DFT results

compound	space group	case	measured	method	remark	result
manganese(II) oxide	F4̄3m	temperature: 300, grain: 50	MnO (Fm-3m): thermal conductivity = 11 W/(m K) (298 K)	Boltzmann equation in PET-OMat, on a structure that the potential relaxed and DFT didn't	-	mean lattice thermal conductivity at 300 K by the Boltzmann equation in a learned potential 39.23 W/(m K); lattice thermal conductivity in its best direction at 300 K by the Boltzmann equation in a learned potential 39.23 W/(m K); lattice thermal conductivity in its worst direction at 300 K by the Boltzmann equation in a learned potential 39.23 W/(m K); ratio of the best direction's lattice thermal conductivity to the worst's at 300 K by the Boltzmann equation in a learned potential 1.00; mean lattice thermal conductivity with one isotope of each element at 300 K by the Boltzmann equation in a learned potential 39.25 W/(m K); mean width of the phonons, as a share of their frequency, at 300 K by the Boltzmann equation in a learned potential 1.28 %
(111)-oriented NiBe₃ surface	Pm3̄m	nonmagnetic calculation	-	r2SCAN meta-GGA	-	work function 5.15 eV
Lu2ZnS4	Fd-3m	-	-	the Wannier-Mott model (on r2SCAN's masses and permittivity)	by the Wannier-Mott model	calculated binding energy of the exciton that the optical gap counts 0.06 eV
VB3	R-3m	(20-25) surface	-	r2SCAN meta-GGA	-	work function 4.84 eV
Ag₃Zn₃In	I4mm	-	-	r2SCAN meta-GGA	-	magnetic moment 0.00 μB/atom
Cd₂Si₃Se₆S₂	P2	-	-	r2SCAN meta-GGA	-	formation energy -0.62 eV/atom
WIrGe3	P-4c2	-	-	r2SCAN+rVV10	-	density 12.15 g/cm³; energy above competing phases 163 meV/atom; cohesive energy 5.64 eV/atom; states at Fermi level 0.54 per eV per atom
defect chalcopyrite manganese thiogallate	-	-	-	r2SCAN meta-GGA	-	largest atomic moment 4.20 μB; magnetisation 0.00 T; lead of parallel spins over the best other order -7 meV per magnetic atom
AgIn	Pm-3m	-	-	r2SCAN+rVV10, from the Fermi surface	-	mean plasma frequency 9.11 eV
GdAgTi2O6	Pmc21	-	-	r2SCAN meta-GGA	-	bulk modulus 168 GPa
Ba₇SrCaSi₁₂O₁₅(CN₂)₆N₈	P1	-	-	PBE0	without LO-TO splitting	highest zone-center phonon 2305 cm-1
AuGe₂	Pbca	gap: HSE06, wavelength: 365, period: 100, width: 30, height: 150	-	Meep, on r2SCAN	-	wire-grid extinction ratio at 365 nm 32.5 dB; wire-grid transmittance at 365 nm 73 %
Sr2NbO4	I4/mmm	-	-	r2SCAN+rVV10	-	bulk modulus 145 GPa
ScAsSe₃	R3m	-	-	HSE06 hybrid DFT	-	calculated least direct gap 1.43 eV
KAuH3	I4/mmm	-	-	r2SCAN+rVV10	-	calculated band gap 1.69 eV
Sc₈AsSe₇	Fm3̄m	-	-	r2SCAN meta-GGA	-	magnetic moment 0.00 μB/atom
ThNi₂Si₂	P4/nmm	-	-	r2SCAN meta-GGA	-	magnetic moment 0.00 μB/atom
calcium molybdate	I4₁/amd	-	-	HSE06 hybrid DFT	-	magnetic moment 0.00 μB/atom
HfTaCP	P63mc	-	-	HSE06, intrinsic part, bands filled at 300 K	-	spin Hall conductivity in HSE06 -1213 ħ/e S/cm; spin Hall conductivity in HSE06 with the spin along its own flow 98 ħ/e S/cm
MgNi4O8	R-3m	-	-	r2SCAN+U	-	free path beyond which half of the heat is carried at 300 K by the Boltzmann equation in r2SCAN+U 76.6 nm; share of the heat-carrying phonons' scattering that is by four-phonon collisions at 300 K by the Boltzmann equation in r2SCAN+U 2.8 %; rise in the lattice thermal conductivity in r2SCAN+U at 300 K with one isotope of each element 4.0 %
Nb₆AuIn	Pmna	-	-	r2SCAN meta-GGA	-	shear modulus 58 GPa; Young's modulus 158 GPa
BiTe₄	R3̄m	-	-	r2SCAN meta-GGA	-	root-mean-square Fermi velocity 10.36 10⁵ m/s; plasma frequency along a 7.40 eV; plasma frequency along b 7.40 eV; plasma frequency along c 5.68 eV
Sc₂Sn₃TeO₁₂	Cmm2	temperature: 300	-	r2SCAN meta-GGA	-	lattice thermal conductivity along c at 300 K by the Boltzmann equation in r2SCAN 21.42 W/(m K); rise in the lattice thermal conductivity in r2SCAN at 300 K with one isotope of each element 2.2 %
TiW₆Re₃	P4/mmm	pair: Re W	-	a learned potential	-	cost of the cheapest exchange of two atoms by a learned potential, in cells that it relaxed and DFT didn't -0.08 eV; height of the lowest other order in the smallest cells, or in any if it lies clearly below the crystal, by a learned potential, in cells that it relaxed and DFT didn't 0.0 meV per atom